Simulation summary

amorphous InGaZnO4, In atom (neighbours O at 2.03, 2.16, 2.22 and 2.32 Å; H at 1.89 and 2.45 Å; nearest metal In at 3.13 Å; 1.89 Å from the defect) at an O vacancy holding two H (charge 0; as two H on metals; the missing O was bonded to 2 In and 1 Zn; nearest metals In at 2.0 Å, In at 2.4 Å, Zn at 3.2 Å, Ga at 3.3 Å and Ga at 3.6 Å) | r²SCAN (remark: not checked against measurements; a learned potential made the glass; with the core hole its sign may differ) | In 1s binding energy shift without final-state effects, relative to the In average in the defect-free film 0.27 eV | In 1s binding energy shift in the initial-state approximation, relative to the same atom without the defect 0.51 eV
amorphous In-Ga-Zn-O (In:Ga:Zn = 2:1:1), In atom (bonded to 6 O; 2.74 Å from the defect) at interstitial H (charge +1; as a hydroxyl; nearest metals In at 2.5 Å, Ga at 2.7 Å, In at 2.7 Å, In at 2.8 Å and In at 3.1 Å) | r²SCAN (remark: not checked against measurements; a learned potential made the glass; without the cell's charged background, about 0.2 eV higher per unit of positive charge; with the core hole its sign may differ) | In 1s binding energy shift without final-state effects, relative to the In average in the defect-free film -0.17 eV | In 1s binding energy shift in the initial-state approximation, relative to the same atom without the defect 0.08 eV
amorphous In-Ga-Zn oxide (In:Ga:Zn = 3:1:1), In atom (bonded to 5 O; to 6 O without the defect; 2.19 Å from the defect) at an O vacancy (charge +2; the missing O was bonded to 3 In; nearest metals In at 2.1 Å, In at 2.2 Å, In at 2.3 Å, In at 3.2 Å and In at 3.3 Å) | r²SCAN (remark: not checked against measurements; a learned potential made the glass; without the cell's charged background, about 0.2 eV higher per unit of positive charge; with the core hole its sign may differ) | In 1s binding energy shift without final-state effects, relative to the In average in the defect-free film 0.48 eV | In 1s binding energy shift in the initial-state approximation, relative to the same atom without the defect 0.68 eV
amorphous In-Ga-Zn-O (In:Ga:Zn = 1:1:4), In atom (bonded to 5 O; to 6 O without the defect; 2.55 Å from the defect) at an O vacancy (charge +2; the missing O was bonded to 1 In and 3 Zn; nearest metals Zn at 2.4 Å, Zn at 2.4 Å, Zn at 2.4 Å, In at 2.6 Å and Zn at 3.1 Å) | r²SCAN (remark: not checked against measurements; a learned potential made the glass; includes a lasting rearrangement of the glass; without the cell's charged background, about 0.2 eV higher per unit of positive charge; with the core hole its sign may differ) | In 1s binding energy shift without final-state effects, relative to the In average in the defect-free film 0.59 eV | In 1s binding energy shift in the initial-state approximation, relative to the same atom without the defect 0.49 eV